PbSn5S6 in C2/m, No. 12 by SG4 (remark: without LO-TO splitting) => highest Γ-point phonon frequency 227 1/cm